| compound | symmetry | theory | remark | top zone-centre optical mode [cm-1] |
|---|---|---|---|---|
| CaRu₂Ge₂ | I4/mmm, no. 139 | r²SCAN | without LO-TO splitting | 284 |
| ScSeS | P2₁, no. 4 | r²SCAN | has imaginary modes; without LO-TO splitting | 323 |
| CsAuO | I4/mmm, no. 139 | r2SCAN+rVV10 | without LO-TO splitting | 549 |
| NaBNH₅ | Pbca, no. 61 | r2SCAN+rVV10 | without LO-TO splitting | 3542 |